Computed values

Compound & Case & Theory & Remark & E_a [eV] & Activation energy of the reverse reaction starting from the adsorbed products [eV] \\
\hline
hydroxylated α-cristobalite SiO2(101) with 4.9 single silanols per nm² & reaction O-GaEt2* → O-GaHEt* + CH2=CH2 (β-hydride elimination; following O-H* + GaEt3 → O-GaEt2* + C2H6; the grafted Ga is bonded to one O and one OH of the surface), periodic surface cell, 1.63 nm² & rev-vdW-DF2//r2SCAN+rVV10 & not checked against measurements & 1.94 & 0.69 \\